{"formula": "TaTe2(20-1) contact to Ca3SnO(100)", "xc": "r²SCAN+rVV10 with HSE06 band edges", "remark": "this method failed a lab check: a barrier's change between two metals on one substrate", "electron injection barrier [eV]": 0.695, "hole injection barrier [eV]": -0.455}
{"formula": "Pm-3m Pd3Sn(100) on Pnma SrZrO3(010)", "xc": "r²SCAN+rVV10 with HSE06 band edges", "remark": "this method failed a lab check: a barrier's change between two metals on one substrate", "electron injection barrier [eV]": 2.66, "hole injection barrier [eV]": 2.64}